Simulation summary

- Hf2TiNbN4 in P3m1: r2SCAN meta-GGA phonon resistivity ρ_ph perpendicular to c at T = 300 K 157.6 micro-ohm cm, phonon-limited resistivity along the c axis at 300 K 26.29 micro-ohm cm, electron-phonon mass enhancement parameter λ 0.787, conduction-electron mean free path at 300 K 3.018 nm
- SnGe3 in R3m: DFT (PBEsol) density of states N(E) averaged over approximately E_F ± 0.2 eV 0.069 states/eV per atom
- Rb2AgTlI4 in P2/m: DFT (PBEsol) Debye temperature Θ_D from the average sound velocity 104.1 K
- CdLa3O in Pm-3m: SevenNet-l3i5 (machine-learned potential) bulk modulus 59 GPa
- CoGeSTe in Cm: r2SCAN meta-GGA E_form -0.05 eV per atom
- InTaO4 in F-43m: MS-PBEl calculated band-gap energy 4.51 eV
- EuSn2 in P-3m1: PET-OMat-S (machine-learned potential) maximum zone-centre vibrational frequency of the computational cell 146.3 cm^-1
- AgPS in Pnma, ε_biax = -1.2% in the (001) plane: r2SCAN meta-GGA energy difference ΔE with respect to the unstrained lattice 1.600 meV per atom, mean in-plane normal stress in the tension-positive convention -1.058 GPa
- LaGe2 in I41/amd, on the lattice of LaSi2: DFT (PBEsol) frequency of the lowest Γ-point optical mode (negative values denote imaginary frequencies) 63.22 cm^-1
- CdCN2 in P2_1/c, lattice fixed to that of HgCN2: rVV10 average nearest-neighbor distance 1.523 Å, average distance from the Cd site to its 2 nearest neighbors 2.393 Å
- AlBN2 in R3m, pressure: 6 GPa: DFT (PBEsol) static dielectric constant κ 9.6
- KTaF6 in Fm-3m, on the lattice of TlTaF6: r2SCAN meta-GGA average nearest-neighbor distance 2.023 Å
- NbRuN2 in Pmc2_1: HSE06 hybrid DFT (remark: doubtful: it includes the strain energy of another functional's geometry) E_form -0.35 eV per atom
- V2Mn in I4/mmm, ε_biax = -1.5% in the (110) plane: DFT-LDA cell volume per atom 11.5 Å³ per atom
- WMoO4 in R3m: rVV10 average electron effective mass 0.67 mₑ
- TiNb2Al9 in Fmmm, pressure: 7.5 GPa: DFT (PBEsol) frequency of the lowest Γ-point optical mode (negative values denote imaginary frequencies) 133.6 cm^-1